First-principles data

With DFT (PBEsol), we obtain for KLiCdO2 (space group P3m1) a mean electron effective mass of 0.29 m_e.